Computed values

r2SCAN+rVV10 run on wurtzite Al0.75Sc0.25N with Ga on 8.33% of the cation sites, (0001) film at -3% biaxial strain, one quasi-random Al32Sc12Ga4N48 cell (remark: this method missed its lab check) finished: k_t² = 5.0 %
PBEsol run on wurtzite ZnO with Li on 4.17% of the cation sites and Y on 4.17% of the cation sites, stress-free, one quasi-random Zn44Li2Y2O48 cell (remark: not checked against measurements) finished: k_t² = 10.5 %
LDA run on wurtzite Al₀.₆₇Sc₀.₃₃N with 12.5% Lu on the cation sublattice, cell and ions relaxed to zero stress, single Al₂₆Sc₁₆Lu₆N₄₈ SQS cell (remark: the same calculation in r2SCAN+rVV10 missed its lab check) finished: k_t² = 35.2 %
LDA run on wurtzite AlN with Be on 12.5% of the cation sites and Sn on 12.5% of the cation sites, stress-free, one quasi-random Al36Be6Sn6N48 cell (remark: the same calculation in r2SCAN+rVV10 missed its lab check) finished: k_t² = 8.0 %
r2SCAN run on wurtzite GaN with 29.2% Sc on the cation sublattice, cell and ions relaxed to zero stress, single Ga₃₄Sc₁₄N₄₈ SQS cell (remark: not checked against measurements) finished: k_t² = 7.0 %
LDA run on wurtzite AlN with Sc on 16.7% of the cation sites, (0001) film at +2% biaxial strain, one quasi-random Al40Sc8N48 cell (remark: the same calculation in r2SCAN+rVV10 missed its lab check) finished: k_t² = 25.5 %
PBEsol run on wurtzite GaN with Mg on 16.7% of the cation sites and Ti on 16.7% of the cation sites, (0001) film at -2% biaxial strain, one quasi-random Ga32Mg8Ti8N48 cell (remark: not checked against measurements) finished: k_t² = 1.4 %
LDA run on indium-doped wurtzite ZnO (12.5% of the cation sites) with 6.25% compensating cation vacancies, cell and ions relaxed to zero stress, single Zn₃₉In₆O₄₈ SQS cell (remark: not checked against measurements; the gap is narrow, which makes responses unsure) finished: k_t² = 10.6 %
r2SCAN+rVV10 run on wurtzite AlN co-doped with Mg (8.33% of cation sites) and Si (8.33% of cation sites), (0001) epitaxial film, 0% biaxial strain, alloy modeled by one Al₄₀Mg₄Si₄N₄₈ SQS (remark: this method missed its lab check) finished: k_t² = 6.9 %
r2SCAN+rVV10 run on wurtzite AlN with In on 16.7% of the cation sites and Gd on 16.7% of the cation sites, stress-free, one quasi-random Al32In8Gd8N48 cell (remark: this method missed its lab check) finished: k_t² = 7.2 %
r2SCAN+rVV10 run on wurtzite GaN co-doped with Mg (8.33% of cation sites) and Nb (4.17% of cation sites), cell and ions relaxed to zero stress, single Ga₄₂Mg₄Nb₂N₄₈ SQS cell (remark: not checked against measurements) finished: k_t² = 2.5 %
PBEsol run on wurtzite Al₀.₇₅Sc₀.₂₅N with 16.7% Ga on the cation sublattice, (0001) epitaxial film, -1% biaxial strain, alloy modeled by one Al₂₈Sc₁₂Ga₈N₄₈ SQS (remark: the same calculation in r2SCAN+rVV10 missed its lab check) finished: k_t² = 10.0 %